DFT results

gas-phase ion-pair formation e⁻ + nBuSH → CH2CH2SH⁻ (as loosely held pieces) + C2H5⁺ + e⁻, parent molecule: 1-butanethiol | ωB97M-V//ωB97X-D3(BJ) (remark: not checked against measurements) | 0 K thermochemical limit for the reaction: 9.63 eV
gas-phase dissociative ionization e⁻ + CuCp(C2H4) → Cu(C2H4) + Cp⁺ + 2 e⁻ | ωB97M-V//ωB97X-D3(BJ) (remark: not checked against measurements) | 0 K thermochemical limit for the reaction: 12.10 eV
gas-phase dissociative electron attachment e⁻ + Ir(allyl)(CO)2 → Ir(CO)2 + allyl⁻ | B2GP-PLYP-D3(BJ)//ωB97X-D3(BJ) (remark: not checked against measurements) | 0 K thermochemical limit for the reaction: 3.20 eV
OH⁻ formation from gaseous TiF$_{2}$(OH)$_{2}$ by electron-induced ion-pair dissociation, leaving TiF$_{2}$(OH)⁺ | B2GP-PLYP-D3(BJ)//ωB97X-D3(BJ) (remark: not checked against measurements) | 0 K thermochemical limit for the reaction: 11.40 eV
the gas-phase dissociative ionization e⁻ + AsH2(tBu) → AsH(tBu) + H⁺ + 2 e⁻ | CCSD(T)//ωB97X-D3(BJ) (remark: not checked against measurements) | 0 K thermochemical limit for the reaction: 16.72 eV
gas-phase dissociative electron attachment e⁻ + IrCp(C2H4)2 → IrCp(C2H4)⁻ + C2H4 | B2GP-PLYP-D3(BJ)//ωB97X-D3(BJ) (remark: not checked against measurements) | 0 K thermochemical limit for the reaction: 1.40 eV
ion-pair process e⁻ + Fe(CO)$_{4}$(OH$_{2}$) → [Fe(CO)$_{4}$]⁻ + [H$_{2}$O]⁺ + e⁻ (gas phase) | r²SCAN-D4//ωB97X-D3(BJ) (remark: not checked against measurements; the double hybrid and the other functionals disagree) | 0 K thermochemical limit for the reaction: 10.28 eV
the gas-phase dissociative electron attachment e⁻ + MoCl2(OEt) → MoCl(OEt)⁻ + Cl | r²SCAN-D4//ωB97X-D3(BJ) (remark: not checked against measurements) | 0 K thermochemical limit for the reaction: 2.88 eV